According to r2SCAN meta-GGA, triclinic Y2WO3(SeO3)3 (#2) has a calculated minimum vertical band gap in the presence of SOC of 3.78 eV.
According to r2SCAN meta-GGA, orthorhombic Ba2Ir4Sn5 (#63) has a calculated minimum vertical band gap in the presence of SOC of 0.26 eV.
At the r2SCAN+rVV10 level, AuBr (P42/ncm) shows a calculated minimum vertical band gap in the presence of SOC of 1.75 eV.
At the r2SCAN+rVV10 level, orthorhombic Rb2Ni2PtSe4 (#69) shows a calculated minimum vertical band gap in the presence of SOC of 1.01 eV.
At the r2SCAN meta-GGA level, orthorhombic Y3BiO6 (#36) shows a calculated minimum vertical band gap in the presence of SOC of 1.80 eV.
At the r2SCAN+rVV10 level, orthorhombic GaPoCl (#58) shows a calculated minimum vertical band gap in the presence of SOC of 1.23 eV.
According to r2SCAN meta-GGA, abhurite (Sn21O6(OH)14Cl16) has a calculated minimum vertical band gap in the presence of SOC of 3.43 eV.
According to r2SCAN+rVV10, TlAgInBr5 (C2/c) has a calculated minimum vertical band gap in the presence of SOC of 2.23 eV.
At the r2SCAN+rVV10 level, orthorhombic Rb2LiPbI5 (#36) shows a calculated minimum vertical band gap in the presence of SOC of 2.20 eV.
According to r2SCAN+rVV10, monoclinic BiInBr4 (#15) has a calculated minimum vertical band gap in the presence of SOC of 1.54 eV.
At the r2SCAN+rVV10 level, orthorhombic C6H5IO (#19) shows a calculated minimum vertical band gap in the presence of SOC of 3.76 eV.
At the r2SCAN meta-GGA level, trigonal ordered Hg0.5Zn0.5S (#156) shows a calculated minimum vertical band gap in the presence of SOC of 0.80 eV.
At the r2SCAN meta-GGA level, orthorhombic AuScOSe (#17) shows a calculated minimum vertical band gap in the presence of SOC of 1.61 eV.
According to r2SCAN+rVV10, orthorhombic SrYAuSe3 (#63) has a calculated minimum vertical band gap in the presence of SOC of 1.48 eV.